Calculated properties

We ran r2SCAN on orthorhombic Nb$_{4}$B$_{3}$C$_{2}$ [Cmcm, orthorhombic] and found that its ħω_p (intraband, unscreened) is 3.69 eV, its smallest principal value of unscreened ħω_p is 2.09 eV, its opaque-surface solar absorptance α$_{sol}$ is 41 %, its light transmittance τ$_{v}$ of a 10 nm layer is 14 % and its average interband contribution to Im(ε) in the 800–2500 nm range is 35.
We ran r²SCAN+rVV10 on monoclinic Ba$_{2}$CeNpS$_{6}$ [P2$_{1}$/c, monoclinic] and found that its V$_{zz}$ at the Ba nucleus is -4.50 ×10²¹ V/m², its Ba quadrupolar asymmetry parameter η$_{Q}$ is 0.22, its Ba quadrupolar coupling magnitude is 25.7 MHz and its highest Ba NQR frequency is 12.9 MHz.
We ran r²SCAN+U+rVV10 on monoclinic GeV$_{2}$I$_{6}$ [C2/m, monoclinic] and found that its in-plane conduction-band effective mass is 0.63 m_0, its n-type DOS effective mass is 0.73 m_0, its conduction band effective density of states N$_{c}$ at 300 K is 1.6e+19 per cm³, its energy of the next same-spin conduction band above the lowest conduction band is 0.17 eV, its separation between E$_{c}$↑ and E$_{c}$↓ is 0.09 eV and its effective mass of a hole (m*$_{h}$) is 1.7 m_0.
We ran r²SCAN+rVV10 on triclinic C$_{5}$H$_{13}$N$_{3}$O$_{4}$S [P$\bar{1}$, triclinic] and found that its Bader volume averaged over C sites is 7.7 Å³, its Bader volume averaged over H sites is 3.3 Å³, its Bader volume averaged over O sites is 18.5 Å³, its Bader volume averaged over N sites is 14.9 Å³ and its Bader volume averaged over S sites is 26.9 Å³.
We ran r²SCAN+rVV10 on rhombohedral CsIn$_{2}$AcBr$_{6}$ [R3, rhombohedral] and found that its calculated lowest direct bandgap including spin-orbit interaction is 3.48 eV.
When tetragonal K$_{4}$HfSe$_{4}$ [P4$_{2}$/nmc, tetragonal] is calculated with HSE06, the calculated bandgap energy is 3.69 eV.
When orthorhombic AgAu [Pmmn, orthorhombic] is calculated with r2SCAN, the optical reflectivity R at 450 nm is 48 %, the optical reflectivity R at 550 nm is 81 %, the optical reflectivity R at 633 nm is 88 % and the optical reflectivity R at 650 nm is 89 %.
We ran r2SCAN on tetragonal La$_{4}$ScMg [P4/mmm, tetragonal] and found that its interband imaginary permittivity ε″ at 3 eV is 8.2 and its interband imaginary permittivity ε″ at 5 eV is 3.5.
We ran r²SCAN+rVV10 on hexagonal KNaS$_{2}$ [P$\bar{6}$2m, hexagonal] and found that its energy above the ground-state hull is 46 meV per atom, its cohesive energy E$_{c}$ is 3.09 eV atom⁻¹ and its ρ is 2.01 g/cm^3.
When tetragonal Pt$_{6}$CuSn [P4/mmm, tetragonal] is calculated with r2SCAN, the interband imaginary permittivity ε″ at 0.5 eV is 78, the interband imaginary permittivity ε″ at 0.75 eV is 44, the interband imaginary permittivity ε″ at 1 eV is 39, the interband imaginary permittivity ε″ at 1.25 eV is 29, the interband imaginary permittivity ε″ at 1.5 eV is 27 and the interband imaginary permittivity ε″ at 2 eV is 32.
When monoclinic Mg$_{8}$Ag$_{2}$Au [C2/m, monoclinic] is calculated with r2SCAN, the interband imaginary permittivity ε″ at 0.5 eV is 111, the interband imaginary permittivity ε″ at 0.75 eV is 51, the interband imaginary permittivity ε″ at 1 eV is 27, the interband imaginary permittivity ε″ at 1.25 eV is 23, the interband imaginary permittivity ε″ at 1.5 eV is 29 and the interband imaginary permittivity ε″ at 2 eV is 18.
We ran r2SCAN on tetragonal ScPdPtZn [I$\bar{4}$m2, tetragonal] and found that its heat of formation is -0.94 eV atom⁻¹.
We ran r2SCAN on H₆K₅Rb [C2/m] and found that its Bader volume averaged over Rb sites is 31.1 Å³, its Bader volume averaged over K sites is 24.3 Å³ and its Bader volume averaged over H sites is 21.3 Å³.
When tetragonal LaAu$_{2}$O$_{4}$ [I4$_{1}$/a, tetragonal] is calculated with r2SCAN, the effective mass of electrons in the (001) plane is 6.8 m_0 and the electron effective mass along c is 5.8 m_0.
We ran r2SCAN on tetragonal SrPt$_{4}$Ge$_{2}$ [P4$_{2}$/mnm, tetragonal] and found that its interband imaginary permittivity ε″ at 3 eV is 12 and its interband imaginary permittivity ε″ at 5 eV is 6.0.
We ran r2SCAN on SrSiF6 [R-3m] and found that its Si 3p orbital occupancy per atom is 0.6, its Si 3p-band center vs. VBM (occupied states) is -4.49 eV, its F 2p orbital occupancy per atom is 5.7 and its F 2p-band center vs. VBM (occupied states) is -2.32 eV.